crystal; symmetry; system; method; result
Hf2AlSi2; Immm; +0.8% biaxial strain in the (010) plane; PBEsol; frequency of the lowest Γ-point optical mode (negative values denote imaginary frequencies) 91.09 1/cm
3C-silicon carbide; -; (111)-plane biaxial strain: +1%, cell clamped out of plane; EDIP (force field); frequency of the lowest Γ-point optical mode (negative values denote imaginary frequencies) 1080 1/cm
orthorhombic TaWMo2C4; Pmm2; -; PET-OMat-S (machine-learned potential); frequency of the lowest Γ-point optical mode (negative values denote imaginary frequencies) 161.3 1/cm
KCuCl2; I-42d; -1.5% biaxial strain in the (001) plane; PBEsol; "frequency of the lowest Γ-point optical mode (negative values denote imaginary frequencies) 41.02 1/cm; direction-averaged optical dielectric constant 3.451; orientationally averaged refractive index in the long-wavelength limit 1.858"